rhombohedral SrMg<sub>2</sub>Au<sub>2</sub>Sn<sub>2</sub> in R-3m by rSCAN → mean density of states in a window of roughly ±0.2 eV centred on E<sub>F</sub> 0.223 states/eV per atom
tetragonal AuCu<sub>2</sub>GaS<sub>4</sub> in I-42m, +2% biaxial strain in the (001) plane, other dimensions held by PBEsol → mean density of states in a window of roughly ±0.2 eV centred on E<sub>F</sub> 0.660 states/eV per atom, strain energy per atom 8.175 meV per atom, average in-plane normal stress (+ tensile, − compressive) 3.418 GPa